Formula, Space group, Theory, Transparency bandwidth above the lowest plasmon energy [eV], Bandwidth of hyperbolic dispersion [eV], Metric chroma (C*), Lightness L*, a* value, b* (yellowness/blueness)
Li₅H₄, P3̄m1, r2SCAN+rVV10, 2.31, 1.23, 6, 35, -1, -6
Al₂Sr₃Ge₂, Immm, r2SCAN meta-GGA, 0.05, 0.37, 2, 72, 0.00, -2
rocksalt HfN, -, r2SCAN meta-GGA, 0.13, 0.00, 5, 97, -1, 5
cubic NbBaO₃, -, r2SCAN meta-GGA, 0.57, 0.00, 77, 49, 69, 33
Y₃Te₄, C2/m, r2SCAN+rVV10, 0.29, 0.00, 9, 60, -3, -9
Pr₂SbO₂, I4/mmm, r2SCAN meta-GGA, 0.71, 1.72, 43, 46.4, 43, -4
LaB2C2, P4/mbm, r2SCAN meta-GGA, 0.00, 0.00, 7, 56, 7, 0.0
Nb₇Sr₆O₂₁, R3̄, r2SCAN+rVV10, 2.57, 0.00, 74, 39, 69, 27